Relaxed structures from a DFT study of Si on Al's site at the As core of the 90° Shockley partial in AlAs (F-43m)

They can include metastable forms and reference structures, such as a clean host or a free molecule. Learned potentials proposed many of the starting structures, and made any amorphous part.

The defect in the dipole's cell (Al287As288Si, charge -1), relaxed in r2SCAN:
576
Lattice="19.6482 -19.728 0.0167 22.0094 19.728 -0.0284 0 0 16.0645" pbc="T T T"
As 22.632 -13.56 0.007
As 10.985 -10.283 0.013
As 17.979 -10.269 0.007
As 24.896 -10.248 0.006
Al 20.303 -9.448 0.008
As 20.344 -6.987 0.011
As 27.226 -7.001 0.015
Al 15.717 -6.152 0.001
Al 22.663 -6.155 0.01
Al 29.53 -6.215 0.035
Al 8.612 -6.128 0.012
As 29.584 -3.765 0.041
As 8.519 -3.67 0.015
As 15.853 -3.695 0
As 22.796 -3.697 0.011
Al 3.815 -2.863 0.003
Al 18.214 -2.872 0.008
Al 25.118 -2.855 -0.002
As 18.578 -0.429 0.003
As 25.436 -0.409 0.005
Al 1.108 0.418 0.005
Al 7.932 0.403 0.037
Al 20.897 0.422 -0.004
As 28.19 2.838 0.009
As 35.472 2.841 0.002
As 21.193 2.875 0.006
Al 30.596 3.567 0.048
Al 23.526 3.71 0.006
Al 16.687 3.754 0.006
As 30.646 6.072 0.016
As 16.755 6.197 0.009
As 23.635 6.172 0.004
Al 32.976 6.948 -0.013
Al 19.051 7.002 0.003
Al 25.966 6.989 0.007
As 12.153 9.427 -0.01
As 19.067 9.455 0.001
As 25.999 9.454 -0.002
Al 14.452 10.23 0.014
Al 21.368 10.283 -0.008
Al 28.33 10.273 0.002
As 14.423 12.683 0.042
As 21.323 12.743 -0.018
As 28.301 12.741 -0.013
Al 16.717 13.495 -0.02
Al 23.631 13.568 -0.02
As 3.444 -0.416 0.066
Al 31.877 -3.013 0.179
Al 13.976 0.613 0.257
As 32.403 -0.621 0.658
Al 11.651 0.605 1.365
As 34.722 -0.61 1.724
As 12.261 -3.579 1.86
As 10.967 2.933 1.924
As 16.98 -16.841 2.001
Al 19.291 -16.013 2.012
As 19.174 -13.555 2.013
As 26.063 -13.525 1.993
Al 14.472 -12.765 2.012
Al 21.485 -12.734 2.014
As 14.474 -10.281 2.01
As 21.452 -10.275 2.014
As 28.335 -10.277 2.003
Al 30.65 -9.527 2.014
Al 9.828 -9.407 2.024
Al 16.812 -9.45 2.017
Al 23.758 -9.444 2.017
As 30.642 -7.096 2.021
As 16.857 -6.98 2.024
As 23.789 -6.989 2.018
As 9.843 -6.911 2.018
Al 19.196 -6.161 2.021
Al 26.097 -6.176 2.018
Al 12.194 -6.064 1.951
As 5.032 -3.671 2.02
As 19.331 -3.699 2.029
As 26.19 -3.718 2.015
Al 35.139 -3.029 1.987
Al 21.671 -2.861 2.019
Al 28.495 -2.915 2.034
Al 14.705 -2.819 1.992
As 28.765 -0.458 1.963
As 21.974 -0.408 2.027
Al 17.544 0.405 2.044
Al 24.308 0.437 1.997
Al 39.354 0.436 1.966
As 4.225 2.87 1.997
As 17.767 2.867 2.015
As 24.676 2.885 2.019
Al 34.183 3.582 2
Al 20.069 3.703 2.019
Al 27.046 3.688 2.018
Al 6.488 3.755 1.964
Al 13.233 3.794 1.976
As 34.141 6.081 1.993
As 13.294 6.231 2.008
As 20.178 6.164 2.013
As 27.133 6.158 2.018
Al 29.487 6.944 2.027
Al 8.712 7.011 1.962
Al 15.602 6.989 2.012
Al 22.488 6.999 2.012
As 15.609 9.436 2.018
As 29.516 9.437 2.008
As 22.521 9.462 2.005
Al 17.906 10.254 2.007
Al 24.84 10.291 2.004
As 17.865 12.708 1.997
As 24.81 12.756 1.994
Al 20.156 13.548 1.99
Al 27.133 13.592 1.997
As 20.034 16.004 1.967
Al 22.324 16.848 1.972
As 22.014 19.304 1.983
Al 32.931 -6.31 2.103
Al 7.359 -2.793 2.057
As 15.269 -0.423 2.071
Al 4.648 0.423 2.051
As 31.749 2.763 2.115
As 32.89 -3.88 2.202
As 7.027 -0.343 2.179
Al 31.018 0.395 2.405
As 11.795 -0.389 3.68
Al 35.751 0.416 3.822
Al 11.204 -2.762 3.93
As 38.133 -0.421 3.896
Al 27.692 0.412 3.946
As 20.444 -16.851 4.019
Al 22.744 -16.023 4.026
As 15.677 -13.566 4.015
As 22.629 -13.567 4.022
Al 18.004 -12.74 4.019
Al 24.927 -12.741 4.018
As 10.991 -10.276 4.028
As 17.98 -10.277 4.02
As 24.884 -10.29 4.022
Al 20.302 -9.454 4.022
Al 27.186 -9.493 4.015
Al 13.316 -9.403 4.011
As 27.183 -7.055 4.024
As 20.345 -6.994 4.025
As 13.339 -6.912 3.993
Al 29.497 -6.339 4.026
Al 22.661 -6.159 4.025
Al 15.7 -6.124 4.031
Al 8.686 -6.01 4.029
As 29.486 -3.923 4.015
As 36.282 -3.771 4.014
As 15.805 -3.658 4.044
As 22.787 -3.701 4.027
As 8.716 -3.493 4.036
Al 3.793 -2.875 4.019
Al 18.19 -2.855 4.038
Al 25.103 -2.872 4.022
As 3.454 -0.421 4.016
As 25.384 -0.417 4.017
Al 1.137 0.424 3.997
Al 14.092 0.39 4.046
As 28.204 2.842 4.046
As 14.322 2.864 3.971
As 21.202 2.877 4.03
As 35.453 2.858 3.981
As 7.562 3.013 3.999
Al 16.621 3.684 4.013
Al 23.53 3.717 4.025
Al 37.794 3.7 3.972
Al 9.863 3.784 3.954
As 16.72 6.145 4.019
As 9.855 6.23 3.965
As 23.646 6.181 4.021
Al 12.154 7.013 4.013
Al 19.024 6.971 4.018
Al 25.977 7.006 4.02
Al 32.987 6.959 4.007
As 12.149 9.449 4.021
As 19.052 9.43 4.013
As 26.022 9.479 4.011
Al 14.464 10.202 4.037
Al 21.354 10.269 4.012
Al 28.357 10.315 4.01
As 21.314 12.729 4
As 28.362 12.804 4
Al 16.721 13.502 4.013
Al 23.621 13.558 3.999
As 23.495 16.016 3.985
Al 18.88 16.853 3.965
As 18.561 -0.411 4.102
Al 20.894 0.424 4.063
Al 30.618 3.619 4.116
As 30.645 6.105 4.063
As 14.451 12.636 4.066
Al 31.702 -3.052 4.216
Al 8.047 0.614 4.272
As 31.18 -0.634 4.726
Al 10.367 0.603 5.386
As 28.902 -0.61 5.818
As 34.849 -0.479 5.854
Al 39.305 0.421 5.923
As 10.977 2.938 5.941
As 16.957 -16.852 6.013
Al 19.277 -16.026 6.025
As 19.165 -13.565 6.03
As 26.061 -13.523 6.041
Al 14.513 -12.723 6.024
Al 21.479 -12.743 6.032
As 14.494 -10.252 6.016
As 21.444 -10.283 6.033
As 28.336 -10.276 6.024
Al 23.751 -9.454 6.028
Al 30.646 -9.505 6.047
Al 9.83 -9.405 6.036
Al 16.828 -9.439 6.028
As 16.874 -6.977 6.026
As 23.777 -7 6.035
As 9.843 -6.911 6.035
Al 19.209 -6.159 6.035
Al 26.087 -6.206 6.034
Al 12.192 -6.063 6.022
As 26.163 -3.755 6.038
As 5.008 -3.703 6.019
As 19.35 -3.701 6.036
As 12.252 -3.575 6.026
Al 28.473 -3.028 6.012
Al 21.691 -2.863 6.045
Al 35.128 -2.941 6.002
Al 7.323 -2.81 6.027
Al 24.353 0.441 6.044
As 4.216 2.876 6.025
As 17.741 2.865 6.03
As 24.677 2.891 6.038
Al 13.264 3.726 5.988
Al 20.056 3.695 6.032
Al 27.033 3.703 6.033
Al 34.275 3.694 6.026
Al 6.488 3.755 6.033
As 13.287 6.18 6.008
As 20.17 6.159 6.029
As 27.131 6.169 6.033
As 34.197 6.161 6.012
Al 8.714 7.007 5.985
Al 15.593 6.965 6.03
Al 22.483 6.991 6.027
As 15.61 9.412 6.042
As 22.517 9.454 6.02
As 29.511 9.461 6.026
Al 17.907 10.239 6.022
Al 24.836 10.278 6.019
As 17.875 12.691 6.012
As 24.8 12.74 6.007
Al 20.157 13.555 6.004
Al 27.122 13.569 6.003
As 20.031 16.017 5.983
Al 22.323 16.857 5.99
As 22.01 19.317 5.966
As 30.64 -7.067 6.055
Al 32.943 -6.309 6.081
As 32.916 -3.875 6.144
Al 14.667 -2.796 6.071
As 6.753 -0.411 6.105
As 22.035 -0.415 6.053
Al 4.48 0.414 6.064
Al 17.374 0.417 6.095
As 31.945 2.832 6.127
Al 29.476 6.98 6.051
As 14.988 -0.349 6.198
Al 32.627 0.449 6.351
As 10.223 -0.406 7.685
Al 35.968 0.393 7.84
Al 10.838 -2.787 7.938
As 20.43 -16.853 8.037
Al 22.73 -16.022 8.044
As 15.68 -13.559 8.036
As 22.631 -13.559 8.041
Al 18.006 -12.734 8.041
Al 24.92 -12.697 8.035
As 10.992 -10.269 8.048
As 17.982 -10.269 8.041
As 24.897 -10.247 8.038
Al 27.207 -9.45 8.031
Al 13.327 -9.429 8.03
Al 20.306 -9.446 8.043
As 13.371 -6.955 8.009
As 20.35 -6.983 8.047
As 27.23 -6.996 8.044
Al 22.672 -6.153 8.049
Al 8.613 -6.127 8.047
Al 15.723 -6.147 8.037
As 36.262 -3.794 8.007
As 8.518 -3.67 8.049
As 15.859 -3.691 8.036
Al 3.814 -2.863 8.036
Al 18.222 -2.868 8.049
As 18.593 -0.425 8.046
As 25.572 -0.413 7.987
As 38.273 -0.433 7.961
Al 1.099 0.417 8.042
Al 27.956 0.419 7.983
As 35.472 2.829 8.016
As 7.626 2.879 8.014
As 21.197 2.877 8.043
As 28.246 2.862 8.016
As 14.401 3.015 8.023
Al 23.529 3.711 8.046
Al 37.794 3.704 8.007
Al 9.881 3.768 7.957
Al 16.685 3.757 8.04
As 9.851 6.213 7.99
As 16.753 6.199 8.042
As 23.636 6.172 8.039
Al 12.157 6.985 8.018
Al 19.048 7.005 8.037
Al 25.969 6.985 8.045
Al 32.99 6.967 8.027
As 12.149 9.427 8.03
As 19.065 9.458 8.035
As 26.001 9.451 8.032
Al 14.458 10.204 8.049
Al 21.366 10.286 8.027
Al 28.329 10.275 8.038
As 21.322 12.746 8.016
As 28.3 12.743 8.021
Al 16.721 13.487 8.015
Al 23.63 13.57 8.015
As 23.51 16.029 8.001
Al 18.874 16.832 7.996
Al 29.538 -6.212 8.056
As 22.818 -3.69 8.056
As 29.604 -3.748 8.056
Al 25.149 -2.859 8.058
As 3.437 -0.416 8.102
Al 7.932 0.403 8.073
Al 20.918 0.422 8.05
Al 30.644 3.625 8.103
As 30.654 6.112 8.052
As 14.437 12.648 8.073
Al 31.916 -3.012 8.193
Al 13.972 0.615 8.292
As 32.505 -0.619 8.571
Al 11.648 0.606 9.399
As 34.784 -0.602 9.727
As 12.261 -3.578 9.893
As 16.971 -16.845 10.037
Al 19.284 -16.015 10.046
As 19.173 -13.556 10.047
As 26.063 -13.521 10.027
Al 14.474 -12.768 10.047
Al 21.486 -12.732 10.049
As 14.478 -10.282 10.043
As 21.458 -10.271 10.049
As 28.331 -10.27 10.038
Al 12.194 -6.063 9.985
Al 35.145 -3.019 10.036
Al 14.705 -2.818 10.024
Al 24.437 0.421 10.037
Al 39.311 0.429 10.001
As 4.225 2.872 10.031
As 10.965 2.933 9.958
As 17.766 2.87 10.047
As 24.701 2.877 10.043
Al 34.183 3.567 10.032
Al 6.488 3.758 9.998
Al 13.231 3.794 10.009
As 27.145 6.142 10.045
As 34.149 6.072 10.023
As 13.294 6.231 10.042
As 20.177 6.167 10.046
Al 8.711 7.016 9.996
Al 15.603 6.985 10.049
Al 22.488 7 10.046
As 29.517 9.441 10.045
As 22.521 9.463 10.037
Al 17.907 10.256 10.043
Al 24.84 10.29 10.037
As 17.865 12.711 10.037
As 24.81 12.756 10.026
Al 20.156 13.552 10.025
Al 27.133 13.592 10.031
As 20.033 16.009 10.006
Al 22.321 16.853 10.007
As 21.986 19.307 10.013
Al 30.642 -9.518 10.052
Al 9.831 -9.407 10.062
Al 16.815 -9.448 10.051
Al 23.766 -9.436 10.051
As 30.626 -7.08 10.062
As 16.864 -6.977 10.058
As 23.806 -6.979 10.055
As 9.844 -6.911 10.052
Al 32.933 -6.369 10.122
Al 19.204 -6.156 10.057
Al 26.116 -6.16 10.053
As 5.03 -3.671 10.053
As 19.35 -3.693 10.065
As 26.248 -3.702 10.074
Al 21.696 -2.853 10.062
Al 28.561 -2.884 10.069
Al 7.357 -2.792 10.09
As 15.269 -0.422 10.103
As 22.063 -0.405 10.052
As 28.858 -0.439 10.062
Al 4.644 0.424 10.085
Al 17.544 0.408 10.076
As 31.761 2.763 10.14
Al 20.069 3.706 10.052
Al 27.071 3.665 10.061
Al 29.492 6.951 10.072
As 15.612 9.429 10.058
As 32.894 -3.938 10.23
As 7.024 -0.343 10.212
Al 31.154 0.349 10.324
As 11.793 -0.39 11.712
As 38.104 -0.418 11.949
Al 35.68 0.369 11.922
As 15.67 -13.579 12.05
Al 13.315 -9.408 12.044
As 13.34 -6.916 12.025
Al 11.203 -2.763 11.962
As 3.442 -0.42 12.047
Al 1.121 0.424 12.027
As 35.434 2.828 12.019
As 14.322 2.863 12.002
As 7.563 3.015 12.031
Al 16.621 3.685 12.046
Al 37.771 3.682 12.011
Al 9.864 3.786 11.987
As 9.856 6.233 11.997
As 23.65 6.175 12.047
Al 32.989 6.943 12.043
Al 12.154 7.016 12.045
Al 25.982 6.998 12.048
As 19.053 9.431 12.047
As 26.024 9.473 12.04
Al 21.355 10.27 12.044
Al 28.357 10.314 12.046
As 21.314 12.731 12.033
As 28.362 12.803 12.033
Al 16.72 13.512 12.05
Al 23.62 13.56 12.031
As 23.494 16.018 12.017
Al 18.876 16.865 12.003
As 20.443 -16.847 12.052
Al 22.744 -16.017 12.058
As 22.636 -13.557 12.055
Al 17.998 -12.744 12.053
Al 24.934 -12.725 12.051
As 10.993 -10.287 12.061
As 17.982 -10.28 12.054
As 24.902 -10.267 12.056
Al 20.306 -9.451 12.056
Al 27.205 -9.455 12.051
As 20.357 -6.989 12.058
As 27.22 -7.002 12.064
Al 29.534 -6.255 12.077
Al 15.7 -6.125 12.062
Al 22.676 -6.148 12.062
Al 8.686 -6.011 12.063
As 29.595 -3.792 12.107
As 36.275 -3.759 12.062
As 15.806 -3.658 12.073
As 22.823 -3.691 12.064
As 8.715 -3.493 12.068
Al 3.791 -2.872 12.051
Al 18.191 -2.853 12.064
Al 25.148 -2.848 12.082
As 32.253 -0.762 12.14
As 18.577 -0.41 12.12
As 25.511 -0.407 12.074
Al 14.089 0.39 12.077
Al 20.92 0.421 12.071
As 28.215 2.836 12.09
As 21.21 2.876 12.054
Al 23.543 3.708 12.053
As 16.721 6.146 12.056
As 30.652 6.089 12.095
Al 19.024 6.972 12.051
As 12.148 9.454 12.052
Al 14.466 10.199 12.075
As 14.452 12.634 12.103
Si 31.82 -3.013 12.155
Al 27.888 0.37 12.19
Al 30.612 3.595 12.153
Al 8.048 0.615 12.304
Al 10.367 0.604 13.418
As 16.952 -16.853 14.049
As 14.485 -10.27 14.047
As 5.008 -3.702 14.05
Al 35.127 -2.87 14.034
As 34.84 -0.427 14.043
Al 39.292 0.417 13.964
As 10.978 2.938 13.973
Al 13.266 3.726 14.019
As 34.178 6.111 14.048
As 13.289 6.179 14.038
Al 8.715 7.013 14.016
As 22.518 9.451 14.049
Al 24.837 10.276 14.047
As 17.873 12.693 14.045
As 24.801 12.739 14.037
Al 20.156 13.558 14.037
Al 27.122 13.569 14.035
As 20.031 16.019 14.016
Al 22.321 16.86 14.023
As 22.003 19.319 14.003
Al 19.272 -16.025 14.057
As 19.167 -13.563 14.062
As 26.063 -13.519 14.073
Al 14.492 -12.747 14.056
Al 21.481 -12.737 14.064
As 21.454 -10.274 14.065
As 28.339 -10.268 14.057
Al 30.647 -9.496 14.076
Al 9.829 -9.412 14.067
Al 16.82 -9.448 14.059
Al 23.762 -9.436 14.06
As 30.638 -7.055 14.093
As 16.869 -6.984 14.056
As 23.804 -6.978 14.069
As 9.842 -6.916 14.066
Al 32.933 -6.289 14.103
Al 19.205 -6.162 14.062
Al 26.116 -6.155 14.075
Al 12.19 -6.066 14.053
As 32.888 -3.829 14.116
As 19.345 -3.704 14.06
As 26.257 -3.704 14.076
As 12.25 -3.577 14.056
Al 21.685 -2.864 14.064
Al 7.323 -2.81 14.059
Al 14.665 -2.797 14.1
Al 28.547 -2.787 14.118
As 6.752 -0.41 14.134
As 22.03 -0.417 14.068
As 29.14 -0.437 14.126
Al 4.479 0.415 14.091
Al 17.376 0.416 14.113
Al 24.354 0.43 14.057
As 31.897 2.725 14.145
As 4.217 2.878 14.055
As 17.743 2.864 14.059
As 24.678 2.885 14.066
Al 34.23 3.624 14.061
Al 20.06 3.692 14.057
Al 27.037 3.702 14.074
Al 6.489 3.759 14.064
As 20.172 6.156 14.058
As 27.13 6.17 14.064
Al 15.593 6.969 14.065
Al 22.486 6.987 14.054
Al 29.479 6.966 14.082
As 15.61 9.417 14.081
As 29.512 9.452 14.058
Al 17.908 10.241 14.054
As 14.99 -0.35 14.224
Al 32.387 0.27 14.333
As 10.223 -0.406 15.716
As 13.367 -6.962 16.039
As 36.252 -3.79 16.021
Al 10.839 -2.787 15.969
As 38.291 -0.433 16.023
Al 27.793 0.38 15.952
Al 35.995 0.415 15.963
As 7.627 2.88 16.044
Al 37.791 3.713 16.041
Al 9.882 3.769 15.987
As 9.853 6.214 16.018
Al 12.16 6.985 16.046
As 23.512 16.027 16.03
Al 18.868 16.832 16.027
As 20.432 -16.853 16.067
Al 22.731 -16.022 16.074
As 15.679 -13.554 16.068
Al 18.005 -12.732 16.071
Al 24.921 -12.697 16.067
Al 27.206 -9.452 16.065
Al 13.32 -9.438 16.059
As 14.402 3.013 16.054
